Computed values

CaMnCl₆ (space group C2), 2D sheet, 2 layers | rVV10 | maximum atom-resolved spin moment 2.793 μ_B
Y$_{2}$TiInN (space group P4/mmm) | HSEsol | maximum atom-resolved spin moment 1.008 μ_B